First-principles data

Q: What does optB88-vdW//rev-vdW-DF2 give for CHOH adsorbed on Si-terminated Mo3Si(110) (remark: the same calculation in rev-vdW-DF2 missed its lab check)?
A: The formation energy relative to CH4(g), H2O(g) and H2(g) is 1.44 eV.